With r²SCAN+rVV10, we obtain for ZnBe₂Se₃ (space group R3m) a net spin moment of 0.00 μ_B/atom.
With r²SCAN, we obtain for Cr₄C₃N (space group Pmm2) a net spin moment of 0.00 μ_B/atom.